Computed values

4H-SiC, pair made of nitrogen incorporated on the carbon sublattice and scandium incorporated on the silicon sublattice, 4H polytype, 0 charge state, C site with 4 Si neighbors at 1.88–1.90 Å and Si site with 4 C neighbors at 1.88–1.89 Å; r²SCAN; mean Bader charge on 3 Si atoms at 2.3 Å from the defect centre 2.79 e; mean Bader charge on 3 C atoms at 2.7 Å from the defect centre -2.63 e; q_Bader(C) for one atom 2.8 Å from the defect center -2.71 e; q_Bader(C) for one atom 3.1 Å from the defect center -2.73 e; mean Bader charge on 2 Si atoms at 3.3 Å from the defect centre 2.74 e; mean Bader charge on 2 C atoms at 3.5 Å from the defect centre -2.74 e
clean β-Si3N4(0001) slab, surface Si atom (bonded to 3 N, and to N of the adsorbate; 0.3 Å below the adsorbate-free surface's top heavy atom) beside intact adsorbed N2O, adsorbed at a surface density of 0.67 × 10¹⁴ per cm²; r2SCAN on r2SCAN+rVV10 geometries (remark: the surface is metastable, as it has a lower form); ground-state q_Bader(Si) 2.97 e; Bader charge of Si with the core hole (hole charge included) 2.75 e
Si(100)-(2×1), with one OH and one H on each dimer, and every OH on the same side of the row, surface Si atom (bonded to O and 2 Si, and to I of the adsorbate; 0.8 Å below the adsorbate-free surface's top heavy atom) beside reacted HI (split into I (on Si) and H (on Si)), coverage 0.85 per nm²; r2SCAN on r2SCAN+rVV10 geometries (remark: the surface is metastable, as it has a lower form; other products may be lower); ground-state q_Bader(Si) 1.21 e; Bader charge of Si with the core hole (hole charge included) 0.34 e
Si0.5Ge0.5(100)-p(2×2) (clean, asymmetric-dimer model), surface Si atom (bonded to H, Si and 2 Ge; 0.5 Å below the adsorbate-free surface's top heavy atom) beside reacted AsH3 (split into AsH2 (on Si) and H (on Si)), adsorbed at a surface density of 0.82 × 10¹⁴ per cm²; r2SCAN on r2SCAN+rVV10 geometries (remark: one random arrangement of the alloy; other products may be lower); ground-state q_Bader(Si) 0.76 e; Bader charge of Si with the core hole (hole charge included) -0.29 e